Calculated properties

OH-covered amorphous SiO2 (4.1 nm⁻²), etch step (*O)2Si(OH)2 + HF(g) + NH3(g) → (*O)SiF(OH)2 + *OH + NH3(g) (HF breaking the Si-O back bond, with NH3 as the proton's relay), starting geometry around one Si atom: Si-O bonds of 1.60, 1.63, 1.64 and 1.64 Å, in a cell of 1.45 nm²; HSE06-D3(BJ)//r2SCAN+rVV10 (remark: not checked against measurements; one patch of a glass that a learned potential made; one site of one small amorphous model; the surface is metastable, as it has a lower form); reaction energy (from the separated reactants to the separated products): -0.46 eV; reaction energy (from the separated reactants to the separated products, at the best site found): -0.73 eV; reaction energy (from the separated reactants to the adsorbed products, before desorption): -1.17 eV
elementary step SiH* → H* + Si* on F/Ru(0001) (F precoverage 11.8 nm⁻²), lateral cell area: 1.02 nm²; RPBE//rev-vdW-DF2 (remark: not checked against measurements; an adsorbed state may be short-lived); reaction energy (each species adsorbed separately): 0.05 eV
otherwise clean Si0.5Ge0.5(001)-2×1, strained to the lattice of Si (−2.0%), reaction SiH2CH3* → SiH2* + CH3* (decomposition of an adsorbed fragment; the group's CH3 moves to a surface Si atom that is two bonds from its site, and its Si atom bonds to a surface Ge atom that is two bonds from its site) at the two atoms of one dimer (Si-SiH2CH3 and Si-H), 2.36 nm² cell; rev-vdW-DF2//r2SCAN+rVV10 (remark: not checked against measurements; a state with two lone dangling bonds may have a lower, spin-polarized form; one random arrangement of the alloy; the reference surface relaxed to a lower form); reaction energy: 0.26 eV
amorphous HfO2 with 6.7 OH per nm², reaction O-H* + O-HfCl3* → (O)2HfCl2* + HCl (later ligand exchange; following O-H* + HfCl4 → O-HfCl3* + HCl; the grafted Hf is bonded to one O and one OH of the surface), 1.19 nm² cell; rev-vdW-DF2//r2SCAN+rVV10 (remark: not checked against measurements; may be largely strain; one patch of a glass that a learned potential made); reaction energy (to the separated products): 1.05 eV; reaction energy (to the adsorbed products, before desorption): 0.65 eV; desorption energy of the gaseous product: 0.40 eV